DFT results

Within PET-OMat-S+D3(BJ) (machine-learned potential), HfSe₆SnZr (space group No. 149) (-0.5% biaxial strain in the (0001) plane) is found to have an average volume per atom of 24.8 Å3/atom.